Crystal; System; Theory; Remark; Shortest Co–Co bond length [Å]; Upper end of the Co–Co bond-length range [Å]; Cobalt–nitrogen bond distance to the adsorbate [Å]
bare Co(0001) slab; "surface Co atom (bonded to 9 Co, and to N of the adsorbate; 0.2 Å above the adsorbate-free surface's top heavy atom) beside reacted SiMe3(NHSiMe3) (split into C5H16NSi2 (on Co) and CH3 (on Co)), coverage 0.68 per nm²"; r2SCAN+rVV10; other products may be lower; 2.47; 2.58; 2.13